Calculated properties

When the molecular O2 interstitial defect in amorphous InGaO (In/Ga = 1/5) (at a void-edge site hosting molecular O2 (S = 1) at q = 0, neither O coordinated to a metal) is calculated with hybrid DFT (HSE06) (remark: a learned potential made the glass; not checked against measurements, and a related check on crystals missed; one site in one model), the (0/2−) CTL below the CBM is 1.03 eV, the (0/1−) CTL below the CBM is 1.39 eV and the (1−/2−) CTL below the CBM is 0.67 eV. We ran hybrid DFT (HSE06) on Er on Mo's site in 2H-MoS2 (space group P63/mmc) (remark: not checked against measurements; 4f levels left out) and found that its (1−/2−) CTL below the CBM is 0.49 eV. We ran DD-RSH-CAM on interstitial Mg (Mg_{i}) in ferroelectric LiTaO3 (remark: a lower state may be missing; the guest may have taken a host atom's site; this method missed its lab check) and found that its (2+/1+) CTL below the CBM is 0.57 eV. When O interstitial in amorphous In-Ga-Zn-O (In:Ga:Zn = 2:1:3) (at a site where it rests at charge 0 as a peroxide ion, with O bonded to Zn at 1.98 Å, Zn at 2.06 Å, Zn at 2.07 Å, and O bonded to Zn at 1.92 Å, In at 2.20 Å) is calculated with DFT (r2SCAN) (remark: a learned potential made the glass; not checked against measurements, and a related check on crystals missed; the RPA puts such levels lower in energy; one site in one model), the (0/2−) CTL below the CBM is 0.68 eV.